{"formula": "Fr2Au", "sg": "P-3m1", "xc": "r2SCAN+rVV10", "V/N [Å³/atom]": 63.8}
{"formula": "FeO(NO3)", "sg": "Pna21", "xc": "r2SCAN+U+rVV10", "magnetic moment per atom [Bohr magnetons per atom]": 0.00}
{"formula": "Hf2SbN", "sg": "P63/mmc", "xc": "r²SCAN", "E_form [eV/atom]": -1.07}
{"formula": "FeAg6Al2", "sg": "I4/mmm", "xc": "r²SCAN", "E_form [eV/atom]": -0.08}